Computed values

Within HISS, RuNiAl12 (space group Amm2) is found to have a density of states within about 0.4 eV of the Fermi level of 0.321 states/eV per atom.
Cu substituting for Ge (next to 1 Al, 3 Mg and 3 Y) in MgYAlGe2 (space group P3m1) (1 in 12) was studied in r²SCAN, where its density of states within about 0.4 eV of the Fermi level equals 0.236 states/eV per atom.
A neutral vacant Zn site in Sc4Pt2AgZn (space group R-3m) (32 atoms/cell) was studied in HSE, where its density of states within about 0.4 eV of the Fermi level equals 0.492 states/eV per atom.
A neutral Mg-on-Ag antisite (8-fold site) in Mg4Au2Ag3 (space group P-3m1) (36-atom cell) was studied in HSE, where its density of states within about 0.4 eV of the Fermi level equals 0.234 states/eV per atom.